crystal	case	functional	remark	result
methylated a-SiO2 representing SiOCH, with surface densities of 2.8 nm⁻² for Si-CH3 and 1.4 nm⁻² for OH	reaction O-[C3H9Si]* + Mn(iPr-amd)2 → O-Mn(iPr-amd)* + [C3H9Si]iPr-amd (Mn(iPr-amd)2 = bis(N,N'-diisopropylacetamidinato)manganese) at a full inhibitor layer of (dimethylamino)trimethylsilane (bound by SiMe3(NMe2) + H* → SiC3H9* + C2H7N; 0.7 per nm²), 1.45 nm² periodic slab, gas held at 10 Pa	transition-state theory on ωB97M-V//r2SCAN+rVV10	not checked against measurements; one patch of a glass that a learned potential made; the slab may have a lower form; with estimated vibrations	log k (base 10, k in s⁻¹) for the surface reaction from the adsorbed state at 250 °C -10.2
disordered RuO2 layer on Ru(0001), with 3.8 OH per nm² (a model of ruthenium's native oxide), carrying the product of O-H* + MoOF4 → O-MoOF3* + HF	reaction MoOF3* + H2 → MoHF3(OH)*, 1.57 nm² cell, gas at 10 Pa	transition-state theory on optB88-vdW//r2SCAN+rVV10	not checked against measurements; its electronic state is in doubt; one patch of a glass that a learned potential made; with estimated vibrations	log k (base 10, k in s⁻¹) for the surface reaction from the adsorbed state at 250 °C -8.7
amorphous Al2O3 with 7.2 OH per nm²	reaction [C6H6N]* + InMe3 → Me* + [C6H6N]InMe2 (InMe3 = trimethylindium) at a full inhibitor layer of aniline (bound by aniline + OH* → C6H6N* + H2O; 4.5 per nm²), 1.11 nm² cell, gas at 10 Pa	transition-state theory on ωB97M-V//r2SCAN+rVV10	not checked against measurements; one patch of a glass that a learned potential made; the slab has a lower form; with estimated vibrations	log k (base 10, k in s⁻¹) for the surface reaction from the adsorbed state at 250 °C -8.9
clean TiN(100) surface	reaction MoCl5 → MoCl5* (between the inhibitors) at a full inhibitor layer of benzenethiol (bound by PhSH → C6H5S* + ½ H2; 2.8 per nm²), 1.78 nm² periodic slab, gas held at 10 Pa	transition-state theory on optB88-vdW//r2SCAN+rVV10	not checked against measurements; a lower path may exist; from a constrained structure, not a true saddle; the inhibitors move aside, over an unknown barrier; the top may be a constrained point on the way into the layer; with estimated vibrations	log k (base 10, k in s⁻¹) for the surface reaction from the adsorbed state at 400 °C -1.1